Simulation summary

[r2SCAN+rVV10] Ba1 Mn1 Se3 Sr1(100) (space group Pnma), outermost layer Sr, subsurface Se, Ba, Se, Mn and Se: surface energy = 0.77 J/m²
[r2SCAN+U] CuCrO2 (space group P63/mmc), (10-10) surface, ending in CuO2 over 2 Cr: surface energy = 1.24 J/m²
[r2SCAN+U] O5 Si1 V2(001) (space group Fddd), outermost layer a half-occupied layer of V, subsurface 2 O: surface energy = 1.42 J/m²
[r2SCAN] Cu2 S2 Se1 Si1(010) (space group Imm2), outermost layer Cu, subsurface S: surface energy = 0.38 J/m²
[r2SCAN] Bi2 Br1 Eu1 O4(114) (space group P4/mmm), outermost layer BiO₂, subsurface EuBr: surface energy = 0.74 J/m²
[r2SCAN] As2 O8 Pd3(011) (space group P1̄), outermost layer Pd, subsurface 2 O: surface energy = 0.60 J/m²
[r2SCAN+rVV10] Sr2GaAsSe5 (space group Cmc21), (100) surface, ending in Sr2GaAsSe5 over Sr2GaAsSe5: surface energy = 0.67 J/m²
[r2SCAN] SrAu2Ge2 (space group I4/mmm), (101) surface, ending in half a plane of Sr over Au: surface energy = 0.75 J/m²
[r2SCAN] Mn1 Si1 Zr1(100) (space group Pnma), outermost layer Zr, subsurface Mn: surface energy = 2.46 J/m²
[r2SCAN] Ga2 In1 Zn2(112) (space group I4/mmm), outermost layer Zn, subsurface InGa₂: surface energy = 0.59 J/m²
[r2SCAN+U] Mn1 O4 Ta1(111̄) (space group P2/c), outermost layer O, subsurface O, O and MnTa: surface energy = 0.81 J/m²
[r2SCAN+U] F4 Mn1 Na1(101̄) (space group P2₁/c), outermost layer F, subsurface F and NaMn: surface energy = 0.50 J/m²
[r2SCAN] monoclinic Nb₆C₅(101̄), outermost layer Nb, subsurface Nb₄C₅: surface energy = 1.98 J/m²
[r2SCAN] Zn3(AsO4)2 (space group P21/c), (001) surface, ending in half a plane of Zn over O: surface energy = 0.64 J/m²
[r2SCAN] Ba1 O3 Sr2(101̄2) (space group P3̄m1), outermost layer Ba1 O3 Sr2, subsurface Ba1 O3 Sr2: surface energy = 0.52 J/m²
[r2SCAN] Sc2AsSe (space group P63/mmc), (0001) surface, ending in half a plane of Se over Sc: surface energy = 1.21 J/m²